According to r2SCAN, In2Ga3AlP6 [Cm] has an E_form of -0.2 eV atom⁻¹.